## amorphous InGaZnO₄ with a low mass density of 5.53 g cm⁻³, Zn atom (neighbours O at 1.98, 2.03, 2.05 and 2.09 Å; H at 1.78 Å; nearest metal Zn at 2.85 Å; 1.78 Å from the defect) at interstitial H (charge 0; as H on metal; nearest metals Zn at 1.8 Å, In at 2.2 Å, In at 3.0 Å, Zn at 3.1 Å and Zn at 3.3 Å)
LAK on r2SCAN geometries results
remark: a learned potential made the glass; the structure isn't a minimum in HSE06; the isotropic part lacks core polarization; this form is never the stable one in HSE06
a_iso(⁶⁷Zn): -42.5 MHz
⁶⁷Zn HFC tensor principal value of least magnitude: -33.1 MHz
zinc-67 principal hyperfine parameter A of intermediate magnitude: -39.7 MHz
⁶⁷Zn hyperfine principal value (largest in magnitude): -54.8 MHz